Calculated properties

DFT (r2SCAN) gives Ga3Pt4Sr2Ti in P-4m2 a main component Vzz of the EFG tensor at Sr of 2.16 ×10²¹ V/m², an asymmetry parameter of the electric field gradient at Sr of 0.33, an absolute value of the nuclear quadrupole coupling constant of strontium of 16.0 MHz, a highest NQR transition frequency for Sr of 2.64 MHz, a main component Vzz of the EFG tensor at Ti of 1.52 ×10²¹ V/m² and an asymmetry parameter of the electric field gradient at Ti of 0.00. DFT (r2SCAN) gives As2LaLi2Na in P-3m1 a main component Vzz of the EFG tensor at Na of -0.142 ×10²¹ V/m², an asymmetry parameter of the electric field gradient at Na of 0.00, an absolute value of the nuclear quadrupole coupling constant of sodium of 0.357 MHz, a highest NQR transition frequency for Na of 0.179 MHz, a main component Vzz of the EFG tensor at Li of 0.061 ×10²¹ V/m² and an asymmetry parameter of the electric field gradient at Li of 0.00. DFT (r2SCAN) gives Sm3NbO4S3 in Pna21 a main component Vzz of the EFG tensor at Nb of 13.5 ×10²¹ V/m², an asymmetry parameter of the electric field gradient at Nb of 0.91, an absolute value of the nuclear quadrupole coupling constant of niobium of 105 MHz and a highest NQR transition frequency for Nb of 16.2 MHz. r²SCAN+rVV10 predicts that Cs3S6ScY2 in C2/m has a main component Vzz of the EFG tensor at Y of 2.74 ×10²¹ V/m², an asymmetry parameter of the electric field gradient at Y of 0.04, a main component Vzz of the EFG tensor at Sc of 0.51 ×10²¹ V/m², an asymmetry parameter of the electric field gradient at Sc of 0.23, an absolute value of the nuclear quadrupole coupling constant of scandium of 2.69 MHz and a highest NQR transition frequency for Sc of 0.573 MHz. DFT (r2SCAN) predicts that β-Ta2H in C222 has a main component Vzz of the EFG tensor at Ta of -8.95 ×10²¹ V/m², an asymmetry parameter of the electric field gradient at Ta of 0.55, an absolute value of the nuclear quadrupole coupling constant of tantalum of 686 MHz, a highest NQR transition frequency for Ta of 142 MHz, a main component Vzz of the EFG tensor at H of -0.47 ×10²¹ V/m² and an asymmetry parameter of the electric field gradient at H of 0.33. DFT (r2SCAN) predicts that Co3La4RuSi4 in P-4m2 has a main component Vzz of the EFG tensor at Ru of 1.28 ×10²¹ V/m², an asymmetry parameter of the electric field gradient at Ru of 0.75, an absolute value of the nuclear quadrupole coupling constant of ruthenium of 14.2 MHz and a highest NQR transition frequency for Ru of 3.93 MHz. DFT (r2SCAN) gives Ag8Al4Ca in I4/mmm a main component Vzz of the EFG tensor at Ca of 0.36 ×10²¹ V/m², an asymmetry parameter of the electric field gradient at Ca of 0.00, an absolute value of the nuclear quadrupole coupling constant of calcium of 0.357 MHz, a highest NQR transition frequency for Ca of 0.077 MHz, a main component Vzz of the EFG tensor at Al of -0.73 ×10²¹ V/m² and an asymmetry parameter of the electric field gradient at Al of 0.11. DFT (r2SCAN) gives Rh3Th7 in P63mc a main component Vzz of the EFG tensor at Rh of 10.9 ×10²¹ V/m² and an asymmetry parameter of the electric field gradient at Rh of 0.71.